Simulation summary

At the DFT (PBEsol) level, a TiTaGe$_2$Si$_2$(110) slab (F222) (8.5 Å film) shows a N(E) within ~0.2 eV of E$_F$ of 0.613 states/eV per atom. According to vdW-DF-cx, C40 tantalum disilicide has a N(E) within ~0.2 eV of E$_F$ of 0.365 states/eV per atom.